Computed values

| compound | system | theory | remark | quadrupole coupling C_Q of ⁷¹Ga [MHz] | field-gradient asymmetry η |
|---|---|---|---|---|---|
| amorphous InGaZnO4 (cooled at 270 K/ps) | Ga atom (bonded to 4 O; 3.37 Å from the defect) at interstitial H (charge -1; as H on metal; nearest metals In at 1.8 Å, In at 2.8 Å, Zn at 3.1 Å, Ga at 3.1 Å and Zn at 3.3 Å) | r²SCAN | such values missed their lab check; a learned potential made the glass; usually not the lowest form at this charge | -21.4 | 0.40 |